formula & symmetry & system & method & remark & result \\
\hline
Cd2 Mg1 S2 Se1 & Imm2, orthorhombic & - & HSE06@PBE & - & computed direct band gap 2.495 eV \\
ordered CuGaS$_{0.75}$Se$_{1.25}$ & P3m1, trigonal & - & SevenNet-l3i5 (machine-learned potential) & doubtful: it includes the strain energy of another functional's geometry & enthalpy of formation -0.26 eV atom⁻¹ \\
As5 Ta3 & Pmmm, orthorhombic & - & LAK & - & computed band gap E$_{g}$ 0.00 eV \\
Bi3 Cs5 Sr2 & I4/mmm, tetragonal & - & r2SCAN & - & calculated density 4.735 g/cc; mean NN distance 3.798 angstrom; lattice parameter a 6.035 angstrom; cell length c 28.24 angstrom; mean first-shell distance at the Cs site 4.155 angstrom \\
Co1 Ni2 Pd1 & I$\bar{4}$m2, tetragonal & - & PET-OMat-S (machine-learned potential) & - & enthalpy of formation 0.04 eV atom⁻¹ \\
Ag1 Pt2 Zn1 & P4/mmm, tetragonal & (001) plane strained biaxially by -3% & PBEsol & - & out-of-plane strain normal to (001) 4.358 % \\
Co1 Sn3 Ti5 & P6$_{3}$/mcm, hexagonal & - & PBE & - & largest atomic spin magnetic moment 0.000 Bohr magnetons \\
ordered In$_{0.25}$Ga$_{0.75}$Se$_{0.75}$S$_{0.25}$ & P3m1, trigonal & (0001) plane strained biaxially by -1.6% & PBE+D3(BJ) & - & out-of-plane strain normal to (0001) 0.940 % \\